Simulation summary

C3Pb2Si3Sn2 [P3m1] by rev-vdW-DF2 => formation energy 0.35 eV/atom
Cu2F18Li4Mn3 [C2] by PBE+U => formation energy -2.65 eV/atom
Pb3W2O9 [R-3c] by PBE (remark: doubtful: it includes the strain energy of another functional's geometry) => formation energy -1.70 eV/atom
CuTa [Pm-3m], started as CsCl type by PBE => formation energy 0.20 eV/atom
B2 CaCd by PBE => formation energy -0.36 eV/atom
GeMg2O4Pb [Cm] by r²SCAN (remark: doubtful: it includes the strain energy of another functional's geometry) => formation energy -1.96 eV/atom
Co4Ga13P4 [F-43m] by PBE => formation energy -0.06 eV/atom
GeO8Si2Sn [Pmmm] by PBE+D3 => formation energy -1.99 eV/atom